DFT results

ωB97M-V//ωB97X-D3(BJ) predicts that the gas-phase dissociative ionization e⁻ + Al(SiMe3)Cl2 → AlCl2⁺ + SiMe3 + 2 e⁻ (remark: not checked against measurements) has a thermodynamic threshold energy at 0 K of 10.91 eV.
B2GP-PLYP-D3(BJ)//ωB97X-D3(BJ) predicts that the gas-phase ion-pair formation e⁻ + GaMe(NH2) → GaMe⁺ + NH2⁻ + e⁻ (remark: not checked against measurements) has a thermodynamic threshold energy at 0 K of 9.25 eV.
r2SCAN-D4//ωB97X-D3(BJ) predicts that the gas-phase EI fragmentation LaCl3(AsH3) + e⁻ → [LaCl2(AsH3)]⁺ + Cl + 2e⁻ (remark: not checked against measurements) has a thermodynamic threshold energy at 0 K of 10.77 eV.
B2GP-PLYP-D3(BJ)//ωB97X-D3(BJ) gives the gas-phase dissociative ionization e⁻ + MoCpCl(CO)3 → MoCl(CO)3⁺ + Cp + 2 e⁻ (remark: not checked against measurements) a thermodynamic threshold energy at 0 K of 12.17 eV.
CCSD(T)//ωB97X-D3(BJ) gives the gas-phase ion-pair formation e⁻ + BMe2(NEtMe) → BMe(NEtMe)⁺ + CH3⁻ + e⁻ (remark: not checked against measurements) a thermodynamic threshold energy at 0 K of 9.84 eV.
B2GP-PLYP-D3(BJ)//ωB97X-D3(BJ) gives the gas-phase dissociative ionization e⁻ + SiH3Ph → SiH2Ph⁺ + H + 2 e⁻ (remark: not checked against measurements) a thermodynamic threshold energy at 0 K of 10.43 eV.
B2GP-PLYP-D3(BJ)//ωB97X-D3(BJ) predicts that the process CFCl2(g) + e⁻ → CCl2(g) + F⁺(g) + 2e⁻ (remark: not checked against measurements) has a thermodynamic threshold energy at 0 K of 21.56 eV.
r2SCAN-D4//ωB97X-D3(BJ) gives the gas-phase dissociative ionization e⁻ + InMe3(NH3) → InMe3⁺ + NH3 + 2 e⁻ (remark: not checked against measurements) a thermodynamic threshold energy at 0 K of 8.42 eV.
r2SCAN-D4//ωB97X-D3(BJ) predicts that the gas-phase DEA channel Ni(CO)3(N2) + e⁻ → Ni(CO)3⁻ + N2 (remark: not checked against measurements) has a thermodynamic threshold energy at 0 K of -0.99 eV.
CCSD(T)//ωB97X-D3(BJ) gives the process IrF(NH2)(g) + e⁻ → Ir(NH2)(g) + F⁺(g) + 2e⁻ (remark: not checked against measurements; a ground state's spin is unsure) a thermodynamic threshold energy at 0 K of 22.08 eV.
B2GP-PLYP-D3(BJ)//ωB97X-D3(BJ) gives the gas-phase EI fragmentation SiClI3 + e⁻ → [SiI3]⁺ + Cl + 2e⁻ (remark: not checked against measurements) a thermodynamic threshold energy at 0 K of 11.38 eV.
PBE0-D3(BJ)//ωB97X-D3(BJ) predicts that the gas-phase dissociative ionization e⁻ + SiHFBr → SiHF⁺ + Br + 2 e⁻ (remark: not checked against measurements) has a thermodynamic threshold energy at 0 K of 12.21 eV.
ωB97M-V//ωB97X-D3(BJ) predicts that the process MoO2Cl(g) + e⁻ → MoOCl(g) + O⁺(g) + 2e⁻ (remark: not checked against measurements) has a thermodynamic threshold energy at 0 K of 19.83 eV.
PBE0-D3(BJ)//ωB97X-D3(BJ) gives the gas-phase dissociative ionization e⁻ + IrCl(CO)2 → IrCl(CO) + CO⁺ + 2 e⁻ (remark: not checked against measurements; includes a large, rough spin-orbit shift) a thermodynamic threshold energy at 0 K of 16.65 eV.
PBE0-D3(BJ)//ωB97X-D3(BJ) predicts that dissociative electron attachment to gas-phase GeHBr2 yielding Br⁻ and GeHBr (remark: not checked against measurements) has a thermodynamic threshold energy at 0 K of -1.10 eV.
B2GP-PLYP-D3(BJ)//ωB97X-D3(BJ) predicts that the gas-phase dissociative electron attachment e⁻ + InH2(hmds) → InH(hmds)⁻ + H (hmds: bis(trimethylsilyl)amido) (remark: not checked against measurements) has a thermodynamic threshold energy at 0 K of 0.88 eV.
B2GP-PLYP-D3(BJ)//ωB97X-D3(BJ) gives ReCl⁻ formation by electron attachment to gas-phase ReCl2 with loss of a neutral chlorine atom (remark: not checked against measurements) a thermodynamic threshold energy at 0 K of 2.84 eV.
B2GP-PLYP-D3(BJ)//ωB97X-D3(BJ) predicts that the gas-phase dissociative ionization e⁻ + Si(vinyl)Cl2 → Si(vinyl)Cl⁺ + Cl + 2 e⁻ (remark: not checked against measurements) has a thermodynamic threshold energy at 0 K of 11.65 eV.
PBE0-D3(BJ)//ωB97X-D3(BJ) gives the O⁻ + SBr2⁺ ion-pair channel of gas-phase SOBr2 under electron impact (remark: not checked against measurements) a thermodynamic threshold energy at 0 K of 11.87 eV.
B2GP-PLYP-D3(BJ)//ωB97X-D3(BJ) gives the gas-phase ion-pair formation e⁻ + NiCl2(cod) → NiCl(cod)⁺ + Cl⁻ + e⁻ (cod: 1,5-cyclooctadiene) (remark: not checked against measurements; a ground state's spin is unsure) a thermodynamic threshold energy at 0 K of 6.52 eV.
ωB97M-V//ωB97X-D3(BJ) predicts that the dissociative attachment reaction e⁻ + [AlBr3]2(g) → AlBr3⁻(g) + AlBr3(g) (remark: not checked against measurements) has a thermodynamic threshold energy at 0 K of -0.21 eV.
ωB97M-V//ωB97X-D3(BJ) gives the gas-phase dissociative electron attachment e⁻ + SiMe3(OCH2CF3) → SiMe3 + OCH2CF3⁻ (remark: not checked against measurements) a thermodynamic threshold energy at 0 K of 2.75 eV.
PBE0-D3(BJ)//ωB97X-D3(BJ) gives the gas-phase electron-impact dissociative ionization Au(PH3) + e⁻ → PH3⁺ + Au + 2e⁻ (remark: not checked against measurements) a thermodynamic threshold energy at 0 K of 10.64 eV.
PBE0-D3(BJ)//ωB97X-D3(BJ) predicts that the gas-phase dissociative ionization e⁻ + Mg(iPr-amd) → Mg⁺ + iPr-amd + 2 e⁻ (iPr-amd: N,N'-diisopropylacetamidinato) (remark: not checked against measurements) has a thermodynamic threshold energy at 0 K of 10.10 eV.
B2GP-PLYP-D3(BJ)//ωB97X-D3(BJ) gives the gas-phase DEA channel Mo(C4H6)(CO)4 + e⁻ → Mo(C4H6)(CO)3⁻ + CO (ligand: butadiene) (remark: not checked against measurements) a thermodynamic threshold energy at 0 K of -0.27 eV.
B2GP-PLYP-D3(BJ)//ωB97X-D3(BJ) predicts that the gas-phase dissociative electron attachment e⁻ + ZnMe(hfac) → Zn(hfac)⁻ + CH3 (hfac: hexafluoroacetylacetonato) (remark: not checked against measurements) has a thermodynamic threshold energy at 0 K of 0.73 eV.
CCSD(T)//ωB97X-D3(BJ) predicts that the gas-phase dissociative ionization e⁻ + Zr(NH2)(NMe2) → Zr(NMe2)⁺ (rearranged) + NH2 + 2 e⁻ (remark: not checked against measurements; a ground state's spin is unsure) has a thermodynamic threshold energy at 0 K of 10.08 eV.
PBE0-D3(BJ)//ωB97X-D3(BJ) predicts that the gas-phase ion-pair formation e⁻ + Si(OMe)3(OiPr) → Si(OMe)3⁻ + OiPr⁺ (rearranged) + e⁻ (remark: not checked against measurements) has a thermodynamic threshold energy at 0 K of 9.47 eV.
B2GP-PLYP-D3(BJ)//ωB97X-D3(BJ) predicts that the process HfF3(g) + e⁻ → HfF2(g) + F⁺(g) + 2e⁻ (remark: not checked against measurements; the spin-orbit correction may lower a closed shell slightly too much) has a thermodynamic threshold energy at 0 K of 24.06 eV.
ωB97M-V//ωB97X-D3(BJ) predicts that ion-pair production in the gas phase (e + RuH(PF3)2 → RuH(PF3)⁺ + PF3⁻ + e) (remark: not checked against measurements) has a thermodynamic threshold energy at 0 K of 9.61 eV.
ωB97M-V//ωB97X-D3(BJ) predicts that dissociative electron attachment to gas-phase BCl(PH3) yielding Cl⁻ and B(PH3) (remark: not checked against measurements; a ground state's spin is unsure; the neutral has a lower form) has a thermodynamic threshold energy at 0 K of 1.39 eV.
B2GP-PLYP-D3(BJ)//ωB97X-D3(BJ) predicts that the gas-phase dissociative electron attachment e⁻ + CHF2CF2CH2F → CH2FCF2⁻ (as loosely held pieces) + CHF2 (parent molecule: 1,1,2,2,3-pentafluoropropane) (remark: not checked against measurements) has a thermodynamic threshold energy at 0 K of 1.62 eV.